Calculated properties

a freestanding (110)-oriented HfO2 thin film 6 cation layers thick, cut from the ferroelectric orthorhombic Pca2_1 phase (polar axis c, bare) was studied in r2SCAN+rVV10 (remark: this method missed its lab check), where its interlayer relaxation between cation layers 1 and 2 relative to the bulk (numbered from the surface, averaged over both faces) equals -18.5 %, its interlayer relaxation between cation layers 2 and 3 relative to the bulk (numbered from the surface, averaged over both faces) equals 9.3 % and its interlayer relaxation between cation layers 3 and 4 relative to the bulk (numbered from the surface, averaged over both faces) equals -9.5 %.
a freestanding (010)-oriented ZrO2 thin film 6 cation layers thick, cut from the ferroelectric orthorhombic Pca2_1 phase (polar axis c, with 2 × (O replaced by 2 F) on each face per 27 Å² cell) was studied in r2SCAN+rVV10 (remark: not checked against measurements; it may have no barrier to the lower form; only metastable), where its cation interlayer relaxation Δd_1,2 vs. bulk (counted from the higher-E_vac surface) equals -0.4 %, its cation interlayer relaxation Δd_2,3 vs. bulk (counted from the higher-E_vac surface) equals 0.0 %, its cation interlayer relaxation Δd_3,4 vs. bulk (counted from the higher-E_vac surface) equals 0.9 %, its cation interlayer relaxation Δd_4,5 vs. bulk (counted from the higher-E_vac surface) equals -1.4 % and its cation interlayer relaxation Δd_5,6 vs. bulk (counted from the higher-E_vac surface) equals 8.7 %.
a vacuum-separated Hf0.5Zr0.5O2 (100) slab containing 5 cation planes and constructed from the nonpolar orthorhombic structure (space group Pbcn) (indexed on a 4.9 × 5.7 × 5.2 Å cell, Hf and Zr in alternate planes, bare) was studied in r2SCAN+rVV10 (remark: this method missed its lab check), where its interlayer relaxation between cation layers 1 and 2 relative to the bulk (numbered from the surface, averaged over both faces) equals -0.9 % and its interlayer relaxation between cation layers 2 and 3 relative to the bulk (numbered from the surface, averaged over both faces) equals 0.2 %.
a freestanding corundum-type Al2O3 (α phase, R-3c) nanosheet with (0001) faces and a thickness of 6 cation layers (indexed on a 4.8 × 4.8 × 13.0 Å cell, bare) was studied in r2SCAN+rVV10 (remark: this method missed its lab check), where its interlayer relaxation between cation layers 1 and 2 relative to the bulk (numbered from the surface, averaged over both faces) equals -20.5 %, its interlayer relaxation between cation layers 2 and 3 relative to the bulk (numbered from the surface, averaged over both faces) equals 3.0 % and its interlayer relaxation between cation layers 3 and 4 relative to the bulk (numbered from the surface, averaged over both faces) equals 1.3 %.